Simulation summary

ordered Ga0.6Al0.4As (No. 160) | PET-OMat-S (machine-learned potential) | lattice thermal conductivity at 300 K, averaged over x, y and z: 28.37 W m-1 K-1 | phonon thermal conductivity κph in the plane normal to c at 300 K: 32.59 W m-1 K-1 | lattice thermal conductivity parallel to c (300 K): 19.92 W m-1 K-1 | average lattice thermal conductivity of the isotopically pure crystal at 300 K: 28.76 W m-1 K-1
LiSiNO (No. 160) | DFT (r2SCAN) | lattice thermal conductivity at 300 K, averaged over x, y and z: 121.6 W m-1 K-1 | phonon thermal conductivity κph in the plane normal to c at 300 K: 166.9 W m-1 K-1 | lattice thermal conductivity parallel to c (300 K): 31.20 W m-1 K-1 | average lattice thermal conductivity of the isotopically pure crystal at 300 K: 129.2 W m-1 K-1
ordered Hf0.5Zr0.5S2 (No. 164), superlattice period 1 + 1 | r²SCAN+D3(BJ) | lattice thermal conductivity at 300 K, averaged over x, y and z: 11.57 W m-1 K-1 | phonon thermal conductivity κph in the plane normal to c at 300 K: 16.60 W m-1 K-1 | average lattice thermal conductivity of the isotopically pure crystal at 300 K: 11.73 W m-1 K-1
AuGeSiP3 (No. 8) | DFT (r2SCAN) (remark: doubtful; metallic, and in good metals electrons carry most of the heat; the lattice part leaves out scattering by electrons, so may be too high) | lattice thermal conductivity at 300 K, averaged over x, y and z: 6.589 W m-1 K-1 | average lattice thermal conductivity of the isotopically pure crystal at 300 K: 6.715 W m-1 K-1
calcium mercury zinc sulfide (CaHg2ZnS4) (No. 156) | PET-OMAD-S (machine-learned potential) | lattice thermal conductivity at 300 K, averaged over x, y and z: 0.830 W m-1 K-1 | phonon thermal conductivity κph in the plane normal to c at 300 K: 1.077 W m-1 K-1 | lattice thermal conductivity parallel to c (300 K): 0.338 W m-1 K-1 | average lattice thermal conductivity of the isotopically pure crystal at 300 K: 0.834 W m-1 K-1
ordered GaSb0.875As0.125 (No. 216) | PET-MAD-S 1.6+D3(BJ) (machine-learned potential) | lattice thermal conductivity at 300 K, averaged over x, y and z: 25.64 W m-1 K-1 | average lattice thermal conductivity of the isotopically pure crystal at 300 K: 26.04 W m-1 K-1
magnesium gallium telluride (MgGa2Te4) (No. 111) | PET-OMat-S (machine-learned potential) | lattice thermal conductivity at 300 K, averaged over x, y and z: 5.688 W m-1 K-1 | phonon thermal conductivity κph in the plane normal to c at 300 K: 6.588 W m-1 K-1 | lattice thermal conductivity parallel to c (300 K): 3.890 W m-1 K-1 | average lattice thermal conductivity of the isotopically pure crystal at 300 K: 5.852 W m-1 K-1
In8Bi7P (F-43m) | PET-OMat-S (machine-learned potential) (remark: metallic, and in good metals electrons carry most of the heat; the lattice part leaves out scattering by electrons, so may be too high) | lattice thermal conductivity at 300 K, averaged over x, y and z: 1.479 W m-1 K-1 | average lattice thermal conductivity of the isotopically pure crystal at 300 K: 1.479 W m-1 K-1